Computed values

crystal	symmetry	case	theory	remark	result
metathesis reaction TaH(CH3O)4 + SiH4 → TaH2(CH3O)3 + SiH3OCH3 in the gas phase	-	-	ωB97X-D3(BJ)	-	r(Ta–H) for the bond formed in the first product 1.79 angstrom; first-product Mayer bond order for the newly created Ta–H bond 0.98; Hirshfeld partial charge on the Ta atom of the first product 0.70 e; d(Si–O) of the new bond in the second product 1.65 angstrom; Mayer bond order of the new Si-O bond in the second product 1.13; Hirshfeld charge on Si in the second product 0.38 e
initially bare rutile GeO2(110), after replacing 3.7 O per nm² by 2 F each	-	reaction O(surface) + 2 HF(g) → 2 F(surface) + H2O(g), 1.07 nm² cell	HSE06//r2SCAN+rVV10	not checked against measurements; sensitive to the slab's thickness	mean energy change of the reaction on going from zero to this coverage -1.15 eV; avg. reaction energy, initial coverage 2.8 nm⁻², final coverage as stated -0.70 eV
dissociation of adsorbed IrCl(CO)3 into adsorbed Ir(CO)3 and adsorbed Cl on the Si-terminated (011) surface of IrSi (b < a < c setting) precovered with 7.6 I per nm²	-	cell cross-section 1.57 nm^2	harmonic transition-state theory on rev-vdW-DF2	this method missed its lab check on clean surfaces' barriers; the saddle has no imaginary mode on a rigid slab; the layer rearranges into a higher form than its reference, and a lower one may exist; may be too fast, as any rise to the separated fragments isn't counted	decadic logarithm of the forward rate coefficient in s⁻¹ at 200 °C -12.9; decadic logarithm of the forward rate coefficient in s⁻¹ at 300 °C -8.9; decadic logarithm of the forward rate coefficient in s⁻¹ at 400 °C -6.0; log10(sr) at 300 °C, with sr the reactive sticking coefficient without blocking by the layer -21.4
surface-fluorinated (-111)-oriented monoclinic HfO2 (fluorine areal density 18.3 nm⁻²)	-	surface Hf atom (bonded to 3 O, 4 F and H; 2.2 Å below the adsorbate-free surface's top heavy atom) beside intact adsorbed SiHMe3, at a coverage of 0.76/nm²	r2SCAN on r2SCAN+rVV10 geometries	the surface is metastable, as it has a lower form; a bond of the surface opens	initial-state Bader charge of Hf (no core hole) 2.68 e; Hf Bader charge (core-hole state, incl. hole charge) 2.83 e
a-In-Ga-O (In:Ga = 1:1) containing an O_i defect	-	averaged over sites, EF = CBM, ½O2 reference	DFT-r2SCAN	a learned potential made the glass; not checked against measurements, and a related check on crystals missed	formation energy of the defect in the -2 charge state -0.78 eV
hydroxylated tetragonal SrTiO3(001) surface with SrO termination in reconstructed form, carrying OH that bridge two Sr and lattice OH, after 5.0 OH per nm² were exchanged for F	-	1.21 nm^2 surface supercell	r2SCAN+rVV10	-	mean QTAIM (Bader) atomic charge in the starting surface, surface Ti subsequently bonded to 1 added F 2.33 e; mean net atomic charge (Bader) after modification, surface Ti with 1 added F neighbors 2.32 e; mean Ti–O back-bond length before modification, for back bonds that stay intact, surface Ti bonded to 1 of the added F 1.930 angstrom; average backbond length to O after the modification for surface Ti bound to 1 of the added F (intact backbonds only) 1.923 angstrom
layered hexagonal (held flat) AlN with Sr on 8.33% of the cation sites and Si on 8.33% of the cation sites	-	stress-free, one quasi-random Al40Sr4Si4N48 cell	r2SCAN+rVV10	not checked against measurements	energy relative to the wurtzite phase 319.6 meV per formula unit
CoAl	Pm-3m	shear plane (110), shear direction [001], remaining stresses zero	DFT-r2SCAN	run without spin, though a magnetic state lies lower at the highest stress	Cauchy shear stress at 1.4% shear strain 2.31 GPa; Cauchy shear stress at 3.5% shear strain 5.72 GPa; Cauchy shear stress at 7% shear strain 11.1 GPa; Cauchy shear stress at 10.5% shear strain 15.8 GPa; Cauchy shear stress at 14% shear strain 19.7 GPa; Cauchy shear stress at 17.5% shear strain 22.6 GPa
CHOH on Ru(10-15) with 1.2 dmpd nm⁻² preadsorbed	-	1.69 nm² cell, dmpd: 2,4-dimethylpentadienyl	rev-vdW-DF2	this method missed its lab check on clean surfaces; the clean surface's cell may differ in width	adsorption energy difference from the bare surface (positive if weaker) -0.06 eV
Ni2Al3 growth by thermal ALD on aluminum-terminated Ni2Al3(10-11) from nickel acetylacetonate, Ni(acac)2, then Al(CH3)2Cl and finally H2	-	doses: 10 Pa for 2 s then 100 Pa for 10 s then 100 Pa for 10 s, with 5 s purges, acac: acetylacetonate	a mean-field microkinetic model on rev-vdW-DF2 (worse than guessing on published processes)	this model missed its lab check; the precursor already loosens a ligand as it lands; the model has no sink for the precursor's carbon, so any that stays limits growth; saturation is unsure, as dense layers rebuild the surface; the cycles deposit an excess of the co-reactant's metal, with solid C favoured; the co-reactant alone keeps depositing its own metal	net Al loading per cycle at T = 400 °C 31 atoms/nm²; net Ni loading per cycle at T = 400 °C 0.00 atoms/nm²
bare NiAl(110) surface	-	ordered monolayer of the carboxylic acid C8H8O2 (R-COOH → RCOO* + ½ H2, R = benzyl)	BEEF-vdW on rev-vdW-DF2 geometries	not checked against measurements; a small difference, which magnifies errors	ΔE per added molecule (3.46 → 4.33 molecules/nm², ΔE < 0 favorable) -1.2 eV
otherwise unpassivated InN(10-10) surface	-	reaction Al(CH3)2* → AlCH3* + CH3* (decomposition of an adsorbed fragment; the group's CH3 moves to a surface In atom that is three or more bonds from its site, and its Al atom bonds to a surface N atom that is two bonds from its site) at two bonded surface atoms (In-H and N-Al(CH3)2), periodic surface cell, 1.61 nm²	r2SCAN+rVV10	not checked against measurements; the initial surface has a lower form	energy of reaction -0.40 eV; best-site reaction energy to the product, among the sites sampled -0.62 eV